Computed values

Q: What does LDA give for rhombohedral BiPb in #166?
A: The cell volume per atom is 32 Å³/atom.